Computed values

formula  case  functional  remark  wave number (harmonic) [cm-1]
Si(100)-(2×1), with one H on each dimer atom  band of the skeletal bend at N bonded to two C and Hf (mixed with the skeletal bend at Hf bonded to three N and Si; Hf-N stretch of N bonded to two C and Hf; the lower in wavenumber of 2 such; one mode per cell) at the reacting site after the step Si-H* + Hf(NEtMe)4 → Si-Hf(NEtMe)3* + HNEtMe, 1.2 nm² cell  PBEsol  the product may have lower forms  380
amorphous SiO2 with 2.1 OSiMe3 and 2.1 OH per nm²  band of the antisymmetric Si-O stretch of O bonded to two Si (the 3rd highest in wavenumber of 3 such; one mode per cell), 1.5 nm² cell  rev-vdW-DF2  such values missed their lab check in r2SCAN+rVV10; one small patch, and a learned potential made the glass  982